Calculated properties

Compound & Symmetry & System & experiment & Theory & Remark & Result \\
\hline
K6OSeS & P-3m1 & 2 + 2 superlattice & - & PBEsol & - & conduction-band effective mass 0.31 mₑ \\
Pb$_2$Sn$_4$S$_4$TeSe & Cm, no. 8 & SL with (m, n) = (2, 2) & - & PBEsol & - & conduction-band effective mass 0.63 mₑ \\
Hf$_2$ZnN & Cmcm, no. 63 & - & - & PBEsol & - & formation energy from the elements -1.1 eV atom⁻¹ \\
Sr2VO3 & P-3m1 & - & - & HSE06 & not the ground state & formation energy from the elements -2.6 eV atom⁻¹ \\
VCrGaC & P-3m1 & - & - & PET-OMat-S (machine-learned potential) & - & bulk modulus K 163 GPa \\
AlVO4 & Fd-3m & - & - & r2SCAN & - & directionally averaged hole effective mass (harmonic mean) 1.416 mₑ \\
In$_3$P$_2$As & I-4m2, no. 119 & - & - & TASK & - & directionally averaged hole effective mass (harmonic mean) 0.175 mₑ \\
KNaCu$_2$Se$_2$ & P-3m1, no. 164 & - & - & PET-OMAD-S (machine-learned potential) & - & second-order elastic constant C$_{44}$ 15.98 GPa; largest normal-mode wavenumber at the simulation cell's Brillouin-zone center 205.0 cm^-1; polycrystalline Poisson's ratio ν (Hill average) 0.261; longitudinal acoustic velocity (polycrystalline average) 4.020 km/s; transverse wave speed c$_T$ in a polycrystalline solid 2.287 km/s; Debye temperature Θ$_D$ from the average sound velocity 272.1 K \\
CrFeIrPt & Pmm2, no. 25 & SL with (m, n) = (2, 2) & - & PBEsol & not the ground state; doubtful & density of states within about 0.4 eV of the Fermi energy 1.016 states/eV per atom; spin polarisation near the Fermi level 2.83 %; maximum spin magnetic moment on a single atom 2.570 μB \\
wurtzite HgTe & P6$_3$mc, no. 186 & - & HgTe (phase not stated): band gap 0.0 eV (zero-gap material) & HSE06 & - & theoretical E$_{gap}$ 0.0 eV \\
antiperovskite Sc$_3$InN & - & - & - & r2SCAN & - & formation energy from the elements -1.3 eV atom⁻¹ \\
Ti$_2$Ni$_3$CuGa$_2$ & P3m1, no. 156 & - & - & r2SCAN & - & ρ$_{calc}$ 7.444 g/cc; average distance from each atom to its closest neighbor 2.429 angstrom; lattice parameter a 4.009 angstrom; unit-cell edge length c 7.611 angstrom; average distance from Ti to its 14 nearest neighbors 2.777 angstrom \\
Fe$_3$Ni$_3$C$_2$ & P321, no. 150 & SL with (m, n) = (1, 1) & - & r2SCAN & doubtful & formation energy from the elements 0.1 eV atom⁻¹ \\
NiPdB & P4/mbm, no. 127 & SL with (m, n) = (1, 1) & - & rev-vdW-DF2 & doubtful: it includes the strain energy of another functional's geometry & formation energy from the elements -0.1 eV atom⁻¹ \\
TaIrP & Pnma, no. 62 & - & - & v2-sregTM & - & density of states within about 0.4 eV of the Fermi energy 0.642 states/eV per atom \\
Sc$_2$C & P-3m1, no. 164 & - & - & LDA & - & density of states within about 0.4 eV of the Fermi energy 0.869 states/eV per atom \\
Au$_4$In$_4$SnBi & P3m1, no. 156 & SL with (m, n) = (1, 1) & - & TM & doubtful: it includes the strain energy of another functional's geometry & formation energy from the elements 0.0 eV atom⁻¹ \\
Ag4Si2TeSSe4 & Cm & 1 + 1 superlattice & - & HSE06 & - & average distance from S to its 4 nearest neighbors 2.457 angstrom; average distance from Te to its 4 nearest neighbors 2.681 angstrom \\
ZnGePSb & Cc, no. 9 & - & - & GLLB-SC & - & theoretical E$_{gap}$ 0.9 eV \\
NbSe$_2$ & R-3m, no. 166 & - & - & r²SCAN+D3(BJ) & - & density of states within about 0.4 eV of the Fermi energy 0.525 states/eV per atom \\
YBiIn$_2$O$_6$ & P-3m1, no. 164 & SL with (m, n) = (1, 1) & - & LDA & - & theoretical E$_{gap}$ 1.2 eV \\
NpAlGa & P6/mmm, no. 191 & SL with (m, n) = (1, 1) & - & PBEsol & - & bulk modulus K 87 GPa \\
ZrSeHI & - & sheet, two layers, turned 180°, Se over H & - & r²SCAN+D3(BJ) & doubtful & VBM depth below vacuum 3.2 eV \\
KBaSb & P6$_3$/mmc, no. 194 & - & - & LMBJ & - & directionally averaged hole effective mass (harmonic mean) 0.245 mₑ \\